Computed values

With r2SCAN, we obtain for MgCdPbO$_4$ (Imma) (remark: doubtful: it includes the strain energy of another functional's geometry) an energy of mixing from Cd2PbO4 and Mg2PbO4 in the Fd-3m structure of 36.73 meV/atom.